Simulation summary

K₂HfTe₂Cl (P6₃/mmc, No. 194); r²SCAN+rVV10; bulk modulus B_0 35 GPa
La₂GeS (I4₁/amd, No. 141); r2SCAN; bulk modulus B_0 66 GPa